Computed values

Crystal; Space group; Case; Theory; Result
SrCu2O3; Cmmm; -; r2SCAN+U; formation energy -1.59 eV/atom
TiVW2; Immm; -; r²SCAN; formation energy -0.03 eV/atom
V-phase Sc2AlSi2; -; -; r²SCAN; "density 3.32 g/cc; crystal binding energy relative to isolated atoms 4.93 eV/atom; electronic DOS g(E_F) 0.305 per eV per atom"
BaNdGaO4; I4mm; -; r²SCAN; formation energy -2.87 eV/atom
Ba2Ta3O9; P-3m1; -; r²SCAN; magnetic moment 0.00 Bohr magnetons per atom
Zr2AlGe; Amm2; spin-orbit: if heavy; r²SCAN; r2SCAN resistivity of a square wire of width 8 nm at room temperature, including any spin-orbit correction 24.5 μΩ·cm
CaVO2; R-3m; -; HSE06, on the structure from r2SCAN, of the electrons alone, at long wavelengths; "double refraction 0.066; refraction index 2.135"
Li2Mg2Si5O13; P-1; -; r²SCAN; max. principal κ_L (300 K, BTE, r2SCAN) 3.41 W/(m·K)